{"formula": "lanthanum gallium antimonide La6GaSb2", "sg": "P-62m, hexagonal", "xc": "SevenNet-l3i5 (machine-learned potential)", "enthalpy of formation [eV/atom]": -0.78}
{"formula": "Ti2Ta2C3", "sg": "C2/m", "xc": "rMS-RPBEl", "remark": "doubtful: it includes the strain energy of another functional's geometry", "enthalpy of formation [eV/atom]": -0.80}